Relaxed structures from a DFT study of P on As's site at the Ga core of the 90° Shockley partial in GaAs (F-43m)

They can include metastable forms and reference structures, such as a clean host or a free molecule. Learned potentials proposed many of the starting structures, and made any amorphous part.

The host after the guest has left (288 As and 288 Ga atoms), relaxed in r2SCAN:
576
Lattice="19.6274 -19.6999 0.0151 21.968 19.6999 -0.0305 0 0 16.0337" pbc="T T T"
As 20.423 -16.832 0.034
Ga 22.703 -15.998 0.033
As 15.677 -13.543 0.028
As 22.609 -13.544 0.021
Ga 17.992 -12.72 0.024
Ga 24.884 -12.682 0.014
As 10.98 -10.268 0.031
As 17.964 -10.257 0.011
As 24.855 -10.246 0.004
Ga 13.31 -9.433 0.01
Ga 20.28 -9.438 0.008
Ga 29.454 -6.257 0.009
Ga 8.591 -6.132 0.03
As 29.502 -3.848 -0.002
As 8.499 -3.671 0.036
As 36.194 -3.73 0.039
Ga 3.808 -2.871 0.034
As 31.352 -0.614 0.05
As 38.168 -0.426 0.017
Ga 1.116 0.412 0.048
As 35.435 2.818 0.023
As 7.623 2.886 0.005
Ga 37.739 3.692 0.014
Ga 16.648 3.773 -0.011
As 30.611 6.07 0.019
As 16.714 6.203 -0.003
As 23.588 6.161 -0.009
Ga 32.942 6.935 0.012
Ga 19.01 7.01 -0.01
Ga 25.924 6.965 -0.003
As 25.95 9.429 -0.001
As 19.023 9.453 -0.003
Ga 14.424 10.243 0.015
Ga 28.277 10.245 0.013
Ga 21.324 10.273 -0.007
As 14.39 12.677 0.05
As 21.28 12.724 -0.005
As 28.246 12.713 0.004
Ga 16.665 13.529 0.008
Ga 23.583 13.542 -0.004
As 23.476 15.996 -0.005
Ga 18.829 16.821 0.003
Ga 31.763 -2.975 0.104
As 3.46 -0.419 0.107
Ga 35.802 0.345 0.112
Ga 7.886 0.406 0.1
Ga 30.612 3.565 0.052
Ga 13.874 0.633 0.245
Ga 11.643 0.632 1.317
As 12.238 -3.573 1.866
Ga 24.316 0.423 1.925
As 10.97 2.95 1.912
Ga 8.69 7.039 1.949
As 16.98 -16.826 2.038
Ga 19.274 -15.993 2.039
As 19.166 -13.538 2.027
As 26.04 -13.5 2
Ga 14.469 -12.755 2.032
Ga 21.464 -12.716 2.023
As 14.466 -10.269 2.02
As 21.429 -10.26 2.012
As 28.302 -10.237 1.986
Ga 30.616 -9.482 1.996
Ga 9.817 -9.406 2.036
Ga 16.797 -9.445 2.017
Ga 23.727 -9.429 2.01
As 30.607 -7.066 1.995
As 16.839 -6.975 2.01
As 23.752 -6.98 2.002
As 9.828 -6.909 2.025
Ga 19.173 -6.159 2.004
Ga 26.055 -6.167 1.995
Ga 12.172 -6.064 1.955
As 5.027 -3.676 2.043
As 19.302 -3.698 1.998
As 26.143 -3.719 1.985
Ga 21.641 -2.859 1.989
Ga 28.449 -2.924 1.977
Ga 14.676 -2.818 1.963
Ga 35.091 -2.807 2.042
As 28.761 -0.481 1.969
As 15.222 -0.406 1.999
As 21.964 -0.411 1.964
As 34.531 -0.443 2.03
Ga 17.508 0.424 1.993
Ga 39.298 0.416 2.007
As 4.231 2.872 2.02
As 17.725 2.878 1.986
As 24.642 2.87 1.979
Ga 34.18 3.553 2.034
Ga 20.033 3.711 1.989
Ga 27.03 3.654 1.984
Ga 6.477 3.761 1.977
Ga 13.208 3.849 1.953
As 27.095 6.128 1.995
As 34.108 6.063 2.011
As 20.133 6.164 1.992
As 13.273 6.26 1.993
Ga 29.45 6.917 2.028
Ga 15.577 7.014 1.996
Ga 22.446 6.992 1.994
As 15.58 9.445 2.01
As 22.475 9.449 1.998
As 29.466 9.413 2.014
Ga 17.871 10.268 2
Ga 24.792 10.269 2.001
As 17.828 12.71 2.003
As 24.763 12.73 2.003
Ga 20.116 13.538 2
Ga 27.08 13.561 2.01
As 20.008 15.985 1.997
Ga 22.288 16.817 1.998
As 21.995 19.274 2.017
Ga 32.872 -6.192 2.07
As 32.851 -3.758 2.13
Ga 7.341 -2.802 2.082
Ga 4.645 0.426 2.099
As 31.752 2.731 2.096
As 7.028 -0.347 2.24
Ga 31.18 0.303 2.264
As 11.775 -0.357 3.642
Ga 11.183 -2.755 3.922
Ga 27.619 0.382 3.896
Ga 35.867 0.368 3.857
As 14.299 2.889 3.931
Ga 9.837 3.842 3.919
As 9.84 6.263 3.942
As 20.441 -16.826 4.043
Ga 22.724 -15.993 4.041
As 15.685 -13.542 4.031
As 22.616 -13.543 4.028
Ga 17.998 -12.718 4.028
Ga 24.9 -12.711 4.015
As 10.979 -10.274 4.035
As 17.969 -10.259 4.019
As 24.86 -10.268 4.01
Ga 27.152 -9.46 3.994
Ga 13.3 -9.404 4.014
Ga 20.284 -9.439 4.016
As 20.319 -6.982 4.008
As 27.153 -7.033 3.996
As 13.32 -6.909 3.99
Ga 29.464 -6.316 3.994
Ga 15.679 -6.136 4.009
Ga 22.631 -6.15 4.004
Ga 8.674 -6.017 4.034
As 29.458 -3.911 3.968
As 15.784 -3.668 4
As 22.748 -3.696 3.996
As 36.233 -3.735 4.011
As 8.705 -3.503 4.042
Ga 3.795 -2.878 4.039
Ga 18.166 -2.866 4.002
Ga 25.066 -2.873 3.987
As 18.56 -0.422 4.011
As 25.313 -0.422 3.978
As 38.215 -0.424 4.012
Ga 1.153 0.42 4.038
Ga 14.069 0.43 3.953
Ga 20.894 0.43 3.996
As 28.155 2.807 4.011
As 35.453 2.827 4.022
As 21.158 2.88 3.991
As 7.571 3 4.006
Ga 16.596 3.71 3.976
Ga 23.5 3.708 3.984
Ga 37.753 3.698 4.006
As 16.687 6.158 3.994
As 23.601 6.169 3.994
Ga 32.943 6.926 4.014
Ga 12.133 7.045 3.988
Ga 18.991 6.982 3.993
Ga 25.937 6.984 3.993
As 19.013 9.431 3.998
As 12.131 9.463 4
As 25.973 9.455 4.001
Ga 14.434 10.246 4.011
Ga 21.315 10.261 4.002
Ga 28.307 10.289 4.008
As 14.409 12.674 4.03
As 21.276 12.713 4.004
As 28.31 12.778 4.006
Ga 16.684 13.525 4.008
Ga 23.578 13.535 4.005
As 23.468 15.989 4.005
Ga 18.863 16.822 4.006
As 3.486 -0.419 4.071
Ga 30.598 3.557 4.087
As 30.605 6.063 4.057
Ga 31.677 -3.028 4.164
Ga 8.059 0.613 4.315
As 31.201 -0.632 4.672
Ga 10.333 0.684 5.284
As 28.891 -0.612 5.729
As 34.874 -0.453 5.925
As 10.928 2.981 5.908
Ga 13.206 3.761 5.898
As 16.976 -16.824 6.047
Ga 19.276 -15.995 6.047
As 19.165 -13.538 6.037
As 26.043 -13.491 6.034
Ga 14.507 -12.714 6.03
Ga 21.466 -12.717 6.032
As 21.43 -10.261 6.022
As 14.482 -10.241 6.016
As 28.307 -10.238 5.999
Ga 30.611 -9.463 6.021
Ga 9.818 -9.408 6.036
Ga 16.81 -9.433 6.021
Ga 23.729 -9.433 6.011
As 16.847 -6.97 6.009
As 23.755 -6.984 6.008
As 30.609 -7.04 6.021
As 9.828 -6.91 6.036
Ga 19.18 -6.158 6.011
Ga 26.062 -6.185 6.001
Ga 12.17 -6.072 6.014
As 5.017 -3.699 6.033
As 19.308 -3.699 6.002
As 26.138 -3.741 5.995
As 12.223 -3.573 6.015
Ga 28.447 -3.01 5.957
Ga 14.643 -2.874 6.034
Ga 21.647 -2.861 6.002
Ga 35.099 -2.916 6.008
Ga 7.327 -2.828 6.031
As 15.071 -0.421 6
As 21.961 -0.412 6.011
Ga 17.45 0.433 6.003
Ga 24.282 0.442 5.995
Ga 39.328 0.425 6.001
As 4.239 2.882 6.037
As 17.699 2.881 5.99
As 24.623 2.885 5.998
Ga 20.029 3.708 5.994
Ga 26.992 3.692 5.982
Ga 34.261 3.671 6.031
Ga 6.49 3.772 6.027
As 34.158 6.14 6.019
As 13.259 6.193 5.978
As 20.126 6.162 5.999
As 27.081 6.156 6.005
Ga 8.698 7.031 5.962
Ga 15.558 6.993 5.99
Ga 22.446 6.985 5.998
Ga 29.432 6.953 6.03
As 15.572 9.429 6.011
As 22.473 9.441 6.005
As 29.46 9.438 6.019
Ga 17.871 10.245 6.001
Ga 24.792 10.258 6.006
As 17.837 12.686 6
As 24.759 12.718 6.007
Ga 20.122 13.533 6.01
Ga 27.076 13.544 6.006
As 20.022 15.983 6.009
Ga 22.302 16.822 6.015
As 22.039 19.285 6.026
Ga 32.906 -6.262 6.062
As 32.878 -3.836 6.109
Ga 4.522 0.426 6.109
As 31.93 2.8 6.116
As 6.831 -0.406 6.162
Ga 32.615 0.412 6.37
As 10.462 -0.329 7.705
As 25.493 -0.416 7.921
Ga 27.896 0.41 7.856
Ga 35.94 0.371 7.929
Ga 9.835 3.826 7.913
As 15.68 -13.537 8.041
As 22.624 -13.532 8.037
Ga 17.997 -12.715 8.041
Ga 24.899 -12.667 8.026
As 10.979 -10.264 8.045
As 17.967 -10.252 8.031
As 24.877 -10.226 8.018
Ga 13.31 -9.433 8.024
Ga 20.284 -9.435 8.026
Ga 27.178 -9.417 8.002
As 13.347 -6.953 8
As 20.321 -6.975 8.019
As 27.201 -6.976 8.007
Ga 15.696 -6.165 8.019
Ga 29.51 -6.189 8.018
Ga 8.61 -6.115 8.043
Ga 22.639 -6.148 8.013
As 36.233 -3.784 8.004
As 15.828 -3.7 8.011
As 22.762 -3.689 8.006
As 29.568 -3.738 8.005
Ga 18.19 -2.876 8.01
Ga 25.088 -2.857 7.993
Ga 10.857 -2.785 7.96
As 18.524 -0.426 8.009
As 38.251 -0.435 8.01
Ga 20.857 0.431 8.005
Ga 14.408 0.663 8.014
As 35.454 2.816 8.034
As 7.623 2.897 8.02
As 21.142 2.879 8.003
As 28.192 2.851 7.963
As 14.287 3.039 7.98
Ga 23.486 3.713 8.002
Ga 37.76 3.701 8.027
Ga 16.64 3.762 7.995
As 30.605 6.096 8.03
As 9.834 6.244 7.968
As 16.692 6.195 8.002
As 23.587 6.168 8.009
Ga 32.943 6.941 8.019
Ga 12.135 7 7.983
Ga 19.002 6.998 8.005
Ga 25.925 6.973 8.014
As 12.135 9.423 7.996
As 19.016 9.443 8.012
As 25.954 9.438 8.016
Ga 14.433 10.221 8.023
Ga 21.322 10.265 8.011
Ga 28.282 10.258 8.025
As 21.284 12.717 8.015
As 28.259 12.73 8.018
Ga 16.692 13.48 8.004
Ga 23.589 13.539 8.016
As 23.489 15.994 8.018
Ga 18.858 16.801 8.012
As 20.444 -16.824 8.054
Ga 22.725 -15.988 8.052
As 8.534 -3.644 8.05
Ga 3.824 -2.871 8.054
As 3.494 -0.416 8.137
Ga 1.152 0.42 8.085
Ga 8.013 0.44 8.117
Ga 30.606 3.606 8.06
As 14.408 12.651 8.055
Ga 31.887 -3.014 8.173
As 32.456 -0.628 8.658
As 34.709 -0.61 9.802
Ga 11.057 0.669 9.802
As 12.219 -3.608 9.908
As 28.769 -0.469 9.922
Ga 24.346 0.426 9.948
As 19.169 -13.534 10.043
As 26.04 -13.492 10.018
Ga 14.468 -12.758 10.045
Ga 21.47 -12.712 10.038
As 14.463 -10.271 10.036
As 21.436 -10.257 10.028
As 28.3 -10.238 10.004
Ga 30.612 -9.492 10.01
Ga 16.796 -9.445 10.037
Ga 23.736 -9.425 10.024
As 30.604 -7.072 10.012
As 16.837 -6.973 10.036
As 23.766 -6.975 10.015
As 9.819 -6.915 10.045
Ga 19.174 -6.158 10.024
Ga 26.072 -6.16 10.008
Ga 12.166 -6.097 9.98
As 19.303 -3.695 10.024
As 26.167 -3.708 9.999
Ga 35.112 -3.026 10.024
Ga 14.637 -2.876 9.982
Ga 21.646 -2.857 10.008
Ga 28.48 -2.924 10.008
As 15.069 -0.42 10.044
As 21.975 -0.409 9.993
Ga 17.441 0.434 10.005
Ga 39.288 0.425 10.029
As 4.243 2.876 10.041
As 17.694 2.882 10.005
As 24.643 2.873 9.994
As 10.894 3.055 9.974
Ga 34.157 3.554 10.027
Ga 20.022 3.712 10.005
Ga 27.029 3.653 10.006
Ga 6.484 3.773 10.009
Ga 13.206 3.798 10.037
As 27.094 6.128 10.01
As 34.102 6.062 10.019
As 13.255 6.22 10.007
As 20.121 6.165 10.013
Ga 29.443 6.931 10.045
Ga 8.687 7.039 9.972
Ga 15.566 6.988 10.018
Ga 22.441 6.991 10.014
As 15.574 9.42 10.027
As 22.473 9.447 10.019
As 29.461 9.421 10.029
Ga 17.867 10.25 10.021
Ga 24.793 10.268 10.021
As 17.827 12.694 10.025
As 24.767 12.731 10.023
Ga 20.115 13.525 10.02
Ga 27.086 13.564 10.028
As 20.008 15.976 10.019
Ga 22.289 16.813 10.018
As 21.981 19.271 10.031
As 16.989 -16.821 10.053
Ga 19.287 -15.988 10.055
Ga 9.814 -9.411 10.053
Ga 32.895 -6.303 10.101
As 5.04 -3.67 10.064
Ga 7.357 -2.791 10.092
Ga 4.681 0.433 10.116
As 31.707 2.769 10.111
As 32.866 -3.885 10.194
As 7.091 -0.327 10.246
Ga 31.035 0.382 10.344
As 11.741 -0.422 11.847
Ga 27.698 0.366 11.947
As 15.674 -13.552 12.046
As 22.614 -13.542 12.044
Ga 17.992 -12.727 12.044
Ga 24.898 -12.71 12.039
As 17.967 -10.265 12.036
As 24.86 -10.267 12.027
Ga 27.152 -9.458 12.015
Ga 13.302 -9.409 12.034
Ga 20.283 -9.443 12.031
As 20.322 -6.984 12.022
As 27.154 -7.029 12.014
As 13.32 -6.916 12.016
Ga 29.465 -6.31 12.014
Ga 22.635 -6.151 12.017
Ga 15.671 -6.122 12.033
As 29.468 -3.901 12
As 22.758 -3.697 12.007
As 15.763 -3.644 12.035
Ga 18.149 -2.856 12.016
Ga 25.077 -2.869 12.003
Ga 11.135 -2.842 11.971
As 18.464 -0.405 12.048
As 25.365 -0.421 11.987
As 38.094 -0.431 11.97
Ga 1.126 0.416 12.049
Ga 20.841 0.428 12.003
Ga 35.703 0.4 11.976
As 28.163 2.811 12.03
As 35.415 2.848 12.025
As 14.289 2.9 12.008
As 21.146 2.875 12.004
As 7.553 3.007 12.044
Ga 16.599 3.713 12.019
Ga 23.495 3.699 12.002
Ga 37.749 3.685 12.015
Ga 9.8 3.878 12.041
As 16.678 6.159 12.023
As 23.596 6.161 12.011
As 9.829 6.286 11.981
Ga 32.943 6.929 12.032
Ga 12.133 7.029 12.017
Ga 18.985 6.983 12.02
Ga 25.936 6.973 12.015
As 12.13 9.448 12.012
As 19.006 9.432 12.026
As 25.97 9.446 12.019
Ga 14.439 10.209 12.041
Ga 21.31 10.259 12.023
Ga 28.302 10.28 12.03
As 21.27 12.712 12.027
As 28.301 12.768 12.027
Ga 16.682 13.502 12.037
Ga 23.573 13.533 12.024
As 23.461 15.987 12.025
Ga 18.846 16.817 12.017
As 20.44 -16.827 12.059
Ga 22.724 -15.992 12.061
As 10.98 -10.273 12.051
Ga 8.663 -6.036 12.06
As 36.224 -3.753 12.064
As 8.673 -3.523 12.072
Ga 3.788 -2.878 12.055
As 3.46 -0.421 12.059
Ga 14.029 0.463 12.078
Ga 30.585 3.603 12.119
As 30.598 6.092 12.073
As 14.417 12.629 12.075
Ga 31.695 -3.027 12.178
Ga 8.069 0.626 12.361
As 31.221 -0.626 12.577
Ga 10.273 0.628 13.471
As 28.913 -0.618 13.821
Ga 21.458 -12.724 14.048
As 21.424 -10.268 14.038
As 14.483 -10.243 14.035
As 28.296 -10.239 14.022
Ga 30.605 -9.473 14.032
Ga 16.81 -9.431 14.036
Ga 23.723 -9.438 14.029
As 30.591 -7.055 14.039
As 16.847 -6.966 14.022
As 23.748 -6.989 14.023
Ga 19.18 -6.154 14.022
Ga 26.052 -6.184 14.018
Ga 12.167 -6.081 14.042
As 19.304 -3.696 14.008
As 26.129 -3.74 14.013
Ga 28.444 -3.019 14.005
Ga 21.644 -2.863 14.009
As 34.808 -0.467 14.04
As 21.955 -0.414 13.998
Ga 24.288 0.43 13.998
Ga 39.217 0.41 14.015
As 17.698 2.871 14.021
As 24.624 2.875 14.012
As 10.935 2.951 13.961
Ga 20.022 3.698 14.011
Ga 26.999 3.675 14.015
Ga 13.219 3.756 14.018
As 27.083 6.142 14.025
As 34.157 6.147 14.037
As 13.256 6.191 14.008
As 20.124 6.155 14.018
Ga 8.686 7.036 14.004
Ga 15.557 6.988 14.032
Ga 22.443 6.978 14.016
As 15.572 9.423 14.048
As 22.47 9.435 14.022
As 29.457 9.432 14.041
Ga 17.864 10.256 14.031
Ga 24.788 10.25 14.024
As 17.823 12.701 14.043
As 24.751 12.71 14.024
Ga 20.109 13.543 14.029
Ga 27.065 13.535 14.026
As 20 15.996 14.031
Ga 22.283 16.827 14.028
As 21.968 19.285 14.021
As 16.953 -16.83 14.06
Ga 19.261 -16.005 14.059
As 19.155 -13.547 14.052
As 26.033 -13.495 14.057
Ga 14.507 -12.715 14.052
Ga 9.816 -9.416 14.057
As 9.823 -6.92 14.06
Ga 32.885 -6.269 14.082
As 32.843 -3.851 14.137
As 4.998 -3.709 14.05
As 12.22 -3.587 14.05
Ga 35.056 -2.925 14.06
Ga 7.295 -2.82 14.062
Ga 14.626 -2.793 14.065
As 6.748 -0.406 14.145
Ga 4.468 0.415 14.101
Ga 17.317 0.43 14.069
As 31.919 2.813 14.104
As 4.221 2.876 14.057
Ga 34.234 3.68 14.065
Ga 6.472 3.768 14.07
Ga 29.432 6.948 14.062
As 14.92 -0.336 14.192
Ga 32.553 0.414 14.312
As 10.171 -0.397 15.726
Ga 27.882 0.37 15.909
Ga 27.15 -9.442 16.024
As 13.351 -6.954 16.021
As 20.315 -6.978 16.031
As 27.154 -7.016 16.026
Ga 22.631 -6.151 16.028
Ga 15.696 -6.149 16.03
As 15.825 -3.688 16.016
As 22.75 -3.693 16.018
Ga 18.185 -2.87 16.019
Ga 25.07 -2.856 16.013
Ga 10.805 -2.791 15.954
As 18.532 -0.424 16.002
As 25.459 -0.42 15.953
Ga 20.855 0.427 15.996
As 28.194 2.824 15.994
As 21.147 2.874 16.016
As 14.366 3.011 16.023
Ga 23.488 3.705 16.016
Ga 9.855 3.799 15.975
As 9.834 6.227 15.989
Ga 12.13 7.011 16.009
As 12.13 9.433 16.012
